With r2SCAN+SOC, we obtain for Al2Ru [I4/mmm, tetragonal] a density of states within about 0.4 eV of the Fermi energy of 0.172 states/eV per atom.
With DFT-HSE06, we obtain for Pd2PtSn [P4/mmm, tetragonal] a volume of 16.0 Å³/atom.